{"compound": "OH-terminated amorphous HfO2 (6.7 OH nm⁻²)", "system": "surface Hf atom (bonded to 6 O, and to Cl of the adsorbate; 1.3 Å below the adsorbate-free surface's top heavy atom) beside reacted SiMe2Cl2 (split into C2H6ClSi (on O) and Cl (on Hf)), coverage 0.84 per nm²", "method": "r²SCAN on r²SCAN+rVV10 geometries", "remark": "one small patch, and a learned potential made the glass; other products may be lower", "Bader atomic charge q(Hf) in the electronic ground state [e]": 2.66, "Bader charge of Hf with the core hole (hole charge included) [e]": 2.78}